DFT-HSE06 predicts that Hf1 Li1 S4 U1 (space group Imma, #74) has a computed band gap E_g of 0.00 eV.